Calculated properties

At the r²SCAN level, Al8BaPd4 [I4/mmm] shows a shortest Pd–Al distance of 2.64 Å, a minimum Al–Al interatomic distance of 2.66 Å and a shortest Ba–Al distance of 3.18 Å.

According to r²SCAN, Mg14GaSn [P4/mmm] has an ε2^inter(0.5 eV) of 104, an ε2^inter(0.75 eV) of 83, an ε2^inter(1 eV) of 58, an ε2^inter(1.25 eV) of 40, an ε2^inter(1.5 eV) of 29 and an ε2^inter(2 eV) of 14.

At the r²SCAN level, AgBPdPt2 [P4/mmm] shows an absorption cross section per unit volume of a small sphere in water from 400 to 700 nm of 19 μm²/μm³ and an absorption cross section per unit volume of a small sphere in water from 700 to 1350 nm of 3.1 μm²/μm³.

At the r²SCAN level, Sr2Zn4InGa3 [P-4m2] shows a reflectance at 450 nm of 52 %, a reflectance at 550 nm of 55 %, a reflectance at 633 nm of 50 % and a reflectance at 650 nm of 52 %.